Simulation summary

With WC, we obtain for Tl2Ga2SeTe3 (Cmcm) (remark: doubtful: it includes the strain energy of another functional's geometry) an energy relative to the Fmm2 order of -1.459 meV/atom. Calculations on AgCo (R-3m) (at 12 GPa) with GGA-PBE yield a lattice constant a of 2.655 Å, a lattice constant c of 13.24 Å, a density of 10.28 g/cm³ and a mean distance to the nearest neighbour of 2.655 Å. With HSEsol, we obtain for a two-dimensional (2D) nanosheet of Hf2S6Zr (biaxial strain ε∥ = +1.5%) a calculated smallest direct gap of 2.172 eV. With GGA-PBE, we obtain for BGaN4Sc2 (Pm) (fixed GaAl2BN4 cell) a calculated band gap of 2.3 eV. Calculations on InO3V (Pnma) (fixed InCrO3 cell) with GGA-PBE yield a density of states within about 0.4 eV of the Fermi level of 0.480 states/eV per atom, a spin polarisation near the Fermi level of 95.45 % and a largest spin moment on one atom of 1.779 μB. With PET-MAD-S 1.6 (machine-learned potential), we obtain for Sc2GeHfO7 (Cm) (+1% biaxial strain in the (001) plane) a volume of 14 Å³ per atom. Calculations on Ag6CrGeS8 (Pm) with r2SCAN+rVV10 (remark: doubtful: it includes the strain energy of another functional's geometry) yield a formation energy of -0.3 eV per atom. With GGA-PBE, we obtain for GeHfO8SiZr (I-4) a lattice constant a of 4.832 Å, a lattice constant c of 10.61 Å, a density of 6.682 g/cm³, a mean distance to the nearest neighbour of 1.799 Å, a shortest distance from Zr to its first shell of neighbours of 2.183 Å and a longest distance from Zr to its first shell of neighbours of 2.253 Å. Calculations on BaCo3Pb6 (Cmcm) with GGA-PBE yield a lattice constant a of 8.350 Å, a lattice constant b of 26.81 Å and a lattice constant c of 4.419 Å. With MACE-MPA-0 (machine-learned potential), we obtain for Mn3Ni3Sn2 (Pm) (+2.4% uniaxial strain along [100]) a volume of 14 Å³ per atom. With GGA-PBEsol, we obtain for anhydrite II (calcium sulphate) ((100) plane strained biaxially by +1%) a calculated smallest direct gap of 6.466 eV. Calculations on CoFeNi2 (Pmm2) (uniaxial strain ε = -0.5% along [001]) with LDA yield a density of states within about 0.2 eV of the Fermi level of 1.101 states/eV per atom, a mean Fermi velocity of 2.504 10⁵ m/s, a spin polarisation near the Fermi level of -64.98 %, a largest spin moment on one atom of 2.562 μB, an energy relative to the unstrained cell of 0.251 meV/atom and a uniaxial stress, positive in tension of -1.456 GPa. Calculations on TiTaNb5Ru7 (Amm2) (+1% uniaxial strain along [100]) with GGA-PBE yield a lattice constant a of 3.110 Å, a lattice constant b of 4.442 Å, a lattice constant c of 32.23 Å, a density of 10.45 g/cm³, a mean distance to the nearest neighbour of 2.664 Å and a shortest distance from Ru to its first shell of neighbours of 2.570 Å. Calculations on AgCaNiP2 (I-4m2) with GGA-PBE yield a density of states within about 0.2 eV of the Fermi level of 0.262 states/eV per atom. With GGA-PBE, we obtain for B-phase vanadium(IV) oxide a density of states within about 0.4 eV of the Fermi level of 0.392 states/eV per atom, a spin polarisation near the Fermi level of 97.76 % and a largest spin moment on one atom of 1.349 μB. Calculations on O6Si2Sn (C2) (fixed GeSi2O6 cell) with GGA-PBE yield a hole mass (harmonic mean over directions) of 2.871 m_e.